Relaxed structures from a DFT study of NiN adsorbed on Al-terminated NiAl(100)

They can include metastable forms and reference structures, such as a clean host or a free molecule. Learned potentials proposed many of the starting structures, and made any amorphous part.

A slab (Al48NNi37), relaxed in rev-vdW-DF2 with the first 48 atoms held:
86
Lattice="10.3862 0 0 -3.9947 9.5872 0 0 0 25" pbc="T T F"
Al 1.997 0.4 6
Al 5.992 1.198 6
Al -0.399 1.997 6
Al 3.595 2.796 6
Al 7.59 3.595 6
Al 1.198 4.394 6
Al 5.193 5.193 6
Al -1.198 5.992 6
Al 2.796 6.791 6
Al 6.791 7.59 6
Al 0.399 8.389 6
Al 4.394 9.188 6
Ni 0 0 7.44
Ni 3.995 0.799 7.44
Ni 7.989 1.598 7.44
Ni 1.598 2.397 7.44
Ni 5.593 3.196 7.44
Ni -0.799 3.995 7.44
Ni 3.196 4.794 7.44
Ni 7.19 5.593 7.44
Ni 0.799 6.392 7.44
Ni 4.794 7.19 7.44
Ni -1.598 7.989 7.44
Ni 2.397 8.788 7.44
Al 1.997 0.4 8.881
Al 5.992 1.198 8.881
Al -0.399 1.997 8.881
Al 3.595 2.796 8.881
Al 7.59 3.595 8.881
Al 1.198 4.394 8.881
Al 5.193 5.193 8.881
Al -1.198 5.992 8.881
Al 2.796 6.791 8.881
Al 6.791 7.59 8.881
Al 0.399 8.389 8.881
Al 4.394 9.188 8.881
Ni 0 0 10.321
Ni 3.995 0.799 10.321
Ni 7.989 1.598 10.321
Ni 1.598 2.397 10.321
Ni 5.593 3.196 10.321
Ni -0.799 3.995 10.321
Ni 3.196 4.794 10.321
Ni 7.19 5.593 10.321
Ni 0.799 6.392 10.321
Ni 4.794 7.19 10.321
Ni -1.598 7.989 10.321
Ni 2.397 8.788 10.321
Al 2.033 0.398 11.772
Al 5.998 1.212 11.781
Al -0.393 1.988 11.78
Al 3.556 2.796 11.761
Al 7.58 3.584 11.781
Al 1.168 4.377 11.775
Al 5.178 5.23 11.761
Al -1.21 5.958 11.776
Al 2.801 6.826 11.775
Al 6.806 7.557 11.772
Al 0.427 8.412 11.776
Al 4.405 9.186 11.78
Ni 5.506 3.253 13.121
Ni 8.023 1.575 13.22
Ni 3.124 4.842 13.219
Ni 0.799 6.391 13.197
Ni -1.538 7.949 13.2
Ni -3.934 9.547 13.171
Ni 4.051 0.863 13.333
Ni 1.564 2.356 13.303
Ni -0.867 3.907 13.304
Ni 7.153 5.517 13.334
Ni 4.818 7.237 13.303
Ni 2.451 8.886 13.304
Al 2.049 0.331 14.61
Al 3.551 2.876 14.608
Al 1.141 4.404 14.609
Al 5.102 5.204 14.609
Al -1.178 5.964 14.607
Al 2.764 6.841 14.608
Al 6.874 7.57 14.611
Al 0.433 8.381 14.606
Al 5.95 1.286 14.721
Al -0.322 1.909 14.729
Al 7.493 3.599 14.717
Al 4.505 9.15 14.729
Ni 8.174 1.475 15.964
N 6.674 2.477 15.955

A slab (Al48NNi37), relaxed in rev-vdW-DF2 with the first 48 atoms held:
86
Lattice="10.3862 0 0 -3.9947 9.5872 0 0 0 25" pbc="T T F"
Al 1.997 0.4 6
Al 5.992 1.198 6
Al -0.399 1.997 6
Al 3.595 2.796 6
Al 7.59 3.595 6
Al 1.198 4.394 6
Al 5.193 5.193 6
Al -1.198 5.992 6
Al 2.796 6.791 6
Al 6.791 7.59 6
Al 0.399 8.389 6
Al 4.394 9.188 6
Ni 0 0 7.44
Ni 3.995 0.799 7.44
Ni 7.989 1.598 7.44
Ni 1.598 2.397 7.44
Ni 5.593 3.196 7.44
Ni -0.799 3.995 7.44
Ni 3.196 4.794 7.44
Ni 7.19 5.593 7.44
Ni 0.799 6.392 7.44
Ni 4.794 7.19 7.44
Ni -1.598 7.989 7.44
Ni 2.397 8.788 7.44
Al 1.997 0.4 8.881
Al 5.992 1.198 8.881
Al -0.399 1.997 8.881
Al 3.595 2.796 8.881
Al 7.59 3.595 8.881
Al 1.198 4.394 8.881
Al 5.193 5.193 8.881
Al -1.198 5.992 8.881
Al 2.796 6.791 8.881
Al 6.791 7.59 8.881
Al 0.399 8.389 8.881
Al 4.394 9.188 8.881
Ni 0 0 10.321
Ni 3.995 0.799 10.321
Ni 7.989 1.598 10.321
Ni 1.598 2.397 10.321
Ni 5.593 3.196 10.321
Ni -0.799 3.995 10.321
Ni 3.196 4.794 10.321
Ni 7.19 5.593 10.321
Ni 0.799 6.392 10.321
Ni 4.794 7.19 10.321
Ni -1.598 7.989 10.321
Ni 2.397 8.788 10.321
Al 2.022 0.397 11.771
Al 5.971 1.205 11.771
Al -0.396 1.988 11.771
Al 3.556 2.795 11.777
Al 7.575 3.612 11.771
Al 1.18 4.369 11.782
Al 5.179 5.23 11.777
Al -1.196 5.957 11.773
Al 2.812 6.818 11.782
Al 6.802 7.569 11.771
Al 0.433 8.4 11.773
Al 4.404 9.188 11.771
Ni 7.955 1.621 13.129
Ni 5.533 3.236 13.177
Ni 3.153 4.822 13.229
Ni 0.813 6.382 13.207
Ni -1.518 7.936 13.198
Ni -3.946 9.555 13.155
Ni 3.994 0.821 13.304
Ni -0.852 3.891 13.307
Ni 7.17 5.584 13.304
Ni 2.473 8.877 13.307
Ni 1.532 2.325 13.357
Ni 4.834 7.279 13.357
Al 2.014 0.306 14.627
Al 3.551 2.841 14.614
Al 1.164 4.396 14.615
Al 5.135 5.216 14.614
Al -1.165 5.948 14.603
Al 2.781 6.822 14.615
Al 6.884 7.61 14.626
Al 0.453 8.375 14.603
Al 5.939 1.272 14.679
Al -0.421 1.927 14.721
Al 7.502 3.616 14.679
Al 4.451 9.235 14.721
N 9.038 0.899 15.967
Ni 7.574 1.874 16.217

A slab (Al48NNi37), relaxed in rev-vdW-DF2 with the first 48 atoms held:
86
Lattice="10.3862 0 0 -3.9947 9.5872 0 0 0 25" pbc="T T F"
Al 1.997 0.4 6
Al 5.992 1.198 6
Al -0.399 1.997 6
Al 3.595 2.796 6
Al 7.59 3.595 6
Al 1.198 4.394 6
Al 5.193 5.193 6
Al -1.198 5.992 6
Al 2.796 6.791 6
Al 6.791 7.59 6
Al 0.399 8.389 6
Al 4.394 9.188 6
Ni 0 0 7.44
Ni 3.995 0.799 7.44
Ni 7.989 1.598 7.44
Ni 1.598 2.397 7.44
Ni 5.593 3.196 7.44
Ni -0.799 3.995 7.44
Ni 3.196 4.794 7.44
Ni 7.19 5.593 7.44
Ni 0.799 6.392 7.44
Ni 4.794 7.19 7.44
Ni -1.598 7.989 7.44
Ni 2.397 8.788 7.44
Al 1.997 0.4 8.881
Al 5.992 1.198 8.881
Al -0.399 1.997 8.881
Al 3.595 2.796 8.881
Al 7.59 3.595 8.881
Al 1.198 4.394 8.881
Al 5.193 5.193 8.881
Al -1.198 5.992 8.881
Al 2.796 6.791 8.881
Al 6.791 7.59 8.881
Al 0.399 8.389 8.881
Al 4.394 9.188 8.881
Ni 0 0 10.321
Ni 3.995 0.799 10.321
Ni 7.989 1.598 10.321
Ni 1.598 2.397 10.321
Ni 5.593 3.196 10.321
Ni -0.799 3.995 10.321
Ni 3.196 4.794 10.321
Ni 7.19 5.593 10.321
Ni 0.799 6.392 10.321
Ni 4.794 7.19 10.321
Ni -1.598 7.989 10.321
Ni 2.397 8.788 10.321
Al 2.007 0.379 11.768
Al 6.014 1.204 11.789
Al -0.422 1.999 11.768
Al 3.618 2.795 11.768
Al 7.568 3.59 11.789
Al 1.188 4.415 11.768
Al 5.193 5.175 11.758
Al -1.202 6.015 11.789
Al 2.78 6.784 11.758
Al 6.808 7.597 11.758
Al 0.404 8.366 11.789
Al 4.394 9.206 11.758
Ni 1.598 2.397 13.118
Ni 0.001 0.002 13.2
Ni 4.006 0.791 13.209
Ni -0.81 4.002 13.209
Ni 3.195 4.792 13.2
Ni 7.137 5.628 13.219
Ni 4.794 7.191 13.164
Ni 2.45 8.753 13.22
Ni 8.014 1.618 13.356
Ni 5.568 3.176 13.356
Ni 0.79 6.361 13.356
Ni -1.589 8.02 13.357
Al 5.989 1.142 14.623
Al 7.592 3.652 14.623
Al 5.158 5.224 14.608
Al -1.25 5.968 14.623
Al 2.838 6.771 14.608
Al 6.749 7.61 14.608
Al 0.452 8.413 14.623
Al 4.429 9.157 14.608
Al 1.994 0.419 14.662
Al -0.38 2.002 14.662
Al 3.576 2.791 14.662
Al 1.201 4.374 14.662
Ni 1.598 2.397 15.859
N 1.6 2.397 17.446
